Calculated properties

When the strontium hafnium vanadium oxide Sr3HfVO7 in #107 is calculated with r2SCAN, the density of states N(E) averaged over approximately E_F ± 0.4 eV is 0.159 states/eV per atom, the spin polarization around the Fermi energy is 99.62 % and the largest atomic spin magnetic moment is 0.967 μB.
We ran GFN1-xTB (tight binding) on the tungsten molybdenum vanadium sulfide WMo2VS8 in #44 (-2.4% biaxial strain in the (010) plane) (remark: doubtful: it relaxed to a cell whose proportions differ from the given one's by over 8%) and found that its density of states N(E) averaged over approximately E_F ± 0.4 eV is 0.369 states/eV per atom, its strain energy per atom is 10.47 meV/atom and its average of the two in-plane principal stresses (tension taken as positive) is -4.423 GPa.